Q: What does r2SCAN meta-GGA give for Ag2AsPSe4 (P1) (remark: signs depend on the cell's orientation)?
A: The SHG tensor component d23 is 13.1 pm/V, the SHG tensor component d32 is -11.2 pm/V, the SHG tensor component d16 is 3.20 pm/V and the SHG tensor component d12 is -1.97 pm/V.

Task: estimate the r2SCAN meta-GGA result for BaYSi4N7 (P63mc, no. 186) (remark: signs depend on the cell's orientation).
Answer: SHG tensor component d33 -6.40 pm/V and SHG tensor component d31 2.85 pm/V

Task: estimate the r2SCAN meta-GGA result for SrAg2SiS4 (I222, no. 23) (remark: signs depend on the cell's orientation).
Answer: SHG tensor component d14 2.81 pm/V

Q: What does r2SCAN meta-GGA give for gamma-indium(III) selenide (remark: signs depend on the cell's orientation)?
A: The SHG tensor component d33 is -20.7 pm/V and the SHG tensor component d31 is 6.30 pm/V.